| formula | space group | system | functional | remark | p contribution to the site's PAW-sphere spin magnetisation [electrons] |
|---|---|---|---|---|---|
| wurtzite AlN | P63mc | O on N's site next to O on N's site, charge +1, spin 1/2, about Cs symmetry, nucleus: N with 4 Al at 1.88 Å, 3.59 Å from the atom with the most spin | DFT-HSE06 | this charge is never the stable one | 0.038 |